DFT results

When a Si dangling bond (backed by two Si and one Ge, a centre of the Pb family) near the interface of SiO₂ on Si₀.₇₅Ge₀.₂₅(001) coherently strained to Si (0.9 Å into the Si0.75Ge0.25 from interface 1, total charge +1, reaction: Si-H → H in one of that atom's back bonds) is calculated with r²SCAN + harmonic transition-state theory (remark: one path at one site in one model; a carrier stays in the bands, so the reacting atoms have another charge; only H's modes are counted, with one too many at the saddle; no tunnelling; the same calculation in HSE06 missed its lab check), the KIE (kH/kD) of the forward reaction at 125 °C is 1.0 and the KIE (kH/kD) of the forward reaction at 400 °C is 1.0.